formula	space group	system	functional	remark	result
Sn3Ge7Si2	Cm	neutral Sn vacancy (site 2 of 3), 36-atom cell, from the pure elements	HSE06 hybrid DFT	doubtful: it includes the strain energy of another functional's geometry	ΔE_f 2.95 eV
Ru3RhCo3	R3m	(11-20) surface, 6.5 Å film	vdW-DF2	-	mean density of states in a window of roughly ±0.2 eV centred on E_F 1.351 states/eV per atom; spin polarization near the Fermi level -8.50 %; largest local magnetic moment (spin contribution) 1.728 μB
Ge1 N1 Ti3	#63	neutral point defect V(N), periodic cell with 30 atoms	DFT (PBEsol)	-	mean density of states in a window of roughly ±0.4 eV centred on E_F 0.642 states/eV per atom
(101)-oriented Co1 Hf5 Ru4 surface	#123	film 9.4 angstroms in thickness	HSE06 hybrid DFT	doubtful: it includes the strain energy of another functional's geometry	surface energy 2.76 J/m²
Ba1 Bi1 Cu1	#194	neutral point defect V(Ba), 24-atom simulation cell, with respect to the elemental phases	HSE06 hybrid DFT	doubtful: it includes the strain energy of another functional's geometry	ΔE_f 3.87 eV
Co10 In1 Ni2 Rh3	#6	-	HSE12s	-	mean density of states in a window of roughly ±0.4 eV centred on E_F 0.235 states/eV per atom; spin polarization near the Fermi level 0.15 %; largest local magnetic moment (spin contribution) 2.434 μB
Hf2ZrSnO8	P-42m	-	Hartree-Fock	-	ΔH_mix relative to Zr₃SnO₈ (P4̄3m) and Hf₃SnO₈ (P4̄3m) -1.064 meV atom⁻¹
Nb1 S2	#166	-	r²SCAN+D3(BJ)	-	mean density of states in a window of roughly ±0.4 eV centred on E_F 0.508 states/eV per atom